DFT results

## free-standing (001) slab of monoclinic (P21/c) Hf$_{0.5}$Zr$_{0.5}$O$_{2}$ with 6 cation layers, alternating Hf and Zr planes, 2 HCl adsorbed per 27 Å² cell on each surface
r²SCAN+rVV10 results
remark: not checked against measurements; sensitive to the arrangement of H
mean cation Bader charge in cation layer 1 (counted from the face with the higher vacuum level): 2.63 e
mean cation Bader charge in cation layer 2 (counted from the face with the higher vacuum level): 2.66 e
mean cation Bader charge in cation layer 3 (counted from the face with the higher vacuum level): 2.66 e
mean cation Bader charge in cation layer 4 (counted from the face with the higher vacuum level): 2.66 e
mean cation Bader charge in cation layer 5 (counted from the face with the higher vacuum level): 2.66 e
mean cation Bader charge in cation layer 6 (counted from the face with the higher vacuum level): 2.64 e

## free-standing (001) nanosheet of β-Ga$_{2}$O$_{3}$ (C2/m) containing 6 layers of cations, indexed on a 12.2 × 3.0 × 5.8 Å cell, 2×1 cell, with 1 × (O replaced by 2 F) on each face per 37 Å² cell
r²SCAN+rVV10 results
remark: not checked against measurements
mean cation Bader charge in cation layer 1 (counted from the surface, mean of both faces): 1.95 e
mean cation Bader charge in cation layer 2 (counted from the surface, mean of both faces): 1.95 e
mean cation Bader charge in cation layer 3 (counted from the surface, mean of both faces): 1.95 e

## substrate-free HfO$_{2}$ film 6 cation layers thick, cut parallel to the (001) plane of the antipolar Pbca crystal, indexing cell 10.0 × 5.2 × 5.0 Å, biaxial strain: +3%, adsorbates: none
r²SCAN+rVV10 results
remark: not checked against measurements
mean cation Bader charge in cation layer 1 (counted from the surface, mean of both faces): 2.56 e
mean cation Bader charge in cation layer 2 (counted from the surface, mean of both faces): 2.66 e
mean cation Bader charge in cation layer 3 (counted from the surface, mean of both faces): 2.67 e

## a free-standing (111) film of 5 cation layers cut from cubic (Fm-3m) ZrO2, at +1.5% biaxial strain, bare, held to its symmetry
r²SCAN+rVV10 results
remark: not checked against measurements; keeps its phase only while its symmetry is held
mean cation Bader charge in cation layer 1 (counted from the surface, mean of both faces): 2.69 e
mean cation Bader charge in cation layer 2 (counted from the surface, mean of both faces): 2.72 e
mean cation Bader charge in cation layer 3 (counted from the surface, mean of both faces): 2.72 e

## 11-cation-layer free-standing (11$\bar{2}$0) slab of hexagonal wurtzite GaN (P63mc), uncovered surfaces
r²SCAN+rVV10 results
remark: not checked against measurements
mean cation Bader charge in cation layer 1 (counted from the surface, mean of both faces): 1.52 e
mean cation Bader charge in cation layer 2 (counted from the surface, mean of both faces): 1.62 e
mean cation Bader charge in cation layer 3 (counted from the surface, mean of both faces): 1.61 e
mean cation Bader charge in cation layer 4 (counted from the surface, mean of both faces): 1.62 e
mean cation Bader charge in cation layer 5 (counted from the surface, mean of both faces): 1.62 e
mean cation Bader charge in cation layer 6 (counted from the surface, mean of both faces): 1.62 e

## substrate-free TiO$_{2}$ film (tetragonal rutile, P42/mnm) with (101) orientation and 6 layers of cations, biaxial strain ε = -2%, bare surfaces
r²SCAN+rVV10 results
remark: not checked against measurements
mean cation Bader charge in cation layer 1 (counted from the surface, mean of both faces): 2.30 e
mean cation Bader charge in cation layer 2 (counted from the surface, mean of both faces): 2.35 e
mean cation Bader charge in cation layer 3 (counted from the surface, mean of both faces): 2.36 e

## a free-standing (110) film of 4 cation layers cut from rutile (P42/mnm) GeO2, 2×1 cell, with 1 H2O taken up on each face per 36 Å² cell
r²SCAN+rVV10 results
remark: not checked against measurements
mean cation Bader charge in cation layer 1 (counted from the surface, mean of both faces): 2.54 e
mean cation Bader charge in cation layer 2 (counted from the surface, mean of both faces): 2.59 e

## free-standing (0001) film of 5 cation layers cut from layered hexagonal (P63/mmc) AlN, Miller indices referred to a 3.3 × 3.3 × 4.1 Å cell, clean surface
r²SCAN+rVV10 results
remark: not checked against measurements
mean cation Bader charge in cation layer 1 (counted from the surface, mean of both faces): 2.41 e
mean cation Bader charge in cation layer 2 (counted from the surface, mean of both faces): 2.45 e
mean cation Bader charge in cation layer 3 (counted from the surface, mean of both faces): 2.45 e